rev-vdW-DF2//r2SCAN+rVV10 run on clean (110) facet of W, HfCl4 adsorbed on a full inhibitor layer of 1-hexyne (bound by BuCCH → C6H9* + ½ H2; 5.4 per nm²), 1.48 nm² surface unit cell (remark: not checked against measurements) finished: molecular adsorption energy (negative if bound) = -0.37 eV
HSE06 on r2SCAN+rVV10 geometries run on the 180° domain wall on (31-40) in wurtzite InN, an IDB* with a kink every 3½ cells, whose step moves those kinks, at -2% biaxial strain across the polar axis (remark: not checked against measurements; small changes of the gap are unreliable) finished: calculated bandgap (of a single domain, on the supercell's k-mesh) = 0.71 eV, calculated bandgap (with the walls, on the supercell's k-mesh) = 0.76 eV, ΔE_v (relative to single domain) = 0.00 eV, conduction band minimum relative to that of a single domain = 0.05 eV
DFT-PBEsol run on polar orthorhombic (Pca21) HfO2 with Mg on 3.12% of the cation sites and compensating vacancies on 1.56% of the O sites, (001) film at +3% biaxial strain, one quasi-random Hf31MgO63 cell, uniform polarization reversal through the tetragonal structure (remark: not checked against measurements; the tetragonal structure is no minimum here, so the path may pass by others) finished: energy offset of the reversed-polarization state from the starting state, without dopant migration = 7.9 meV per formula unit, ½ΔP on switching, c-axis component = 38.6 μC/cm2
r2SCAN+rVV10 run on one Pt atom on an ideal, vacancy-free InSe ML membrane (freestanding), in its adsorbed configuration finished: Q_B(Pt) = -0.44 e, Hirshfeld-partitioned spin magnetization on Pt = 0.00 μB, net magnetic moment (spin) = 0 μB, minimum Pt–Se separation = 2.41 Å, minimum Pt–In separation = 2.51 Å
r2SCAN+rVV10//rev-vdW-DF2 run on reaction Ni(acac)2* → Ni(CH3C(O)CC(CH3)O)(acac)* + H* on Al/Ni-terminated NiAl(110), acac: acetylacetonate (remark: this method puts whole depositions too far uphill) finished: reaction energy E_rxn, non-interacting separate adsorbates = -0.52 eV
r2SCAN-D4/SMD//B3LYP-D4 with no outer waters run on formation of [Fe(CN)₂(H₂O)₄]⁺ from [Fe(CN)(H₂O)₅]²⁺ and CN⁻ with release of H₂O in aqueous solution, ligand, in any protonation state: cyanide (remark: the same calculation in ωB97M-V/SMD missed its lab check; the method's mean absolute error on like measurements is 8.8 log units) finished: common logarithm of the equilibrium binding constant at 25 °C = 12.8
DFT-PBEsol run on single Co atom adsorbed on the Cu(100) surface at a biaxial tensile strain of 3% (remark: the same calculation in r2SCAN+rVV10 missed its lab check on metal adatoms) finished: adatom adsorption energy, E_ads = E(slab+atom) − E(slab) − E(atom) = -3.783 eV
DFT-PBEsol run on monoclinic ZrO₂ in P2₁/c, #14, Ta at the Zr position adjacent to a vacancy on the Zr sublattice, in the lowest-lying minimum on its diffusion path (remark: a rival form or path lies close; not checked against measurements) finished: relaxation volume for q = -3, E_F at the VBM = 6.0 Å³, relaxation volume ΔV_rel of the -3 charge state, Fermi energy at the conduction band edge = 3.2 Å³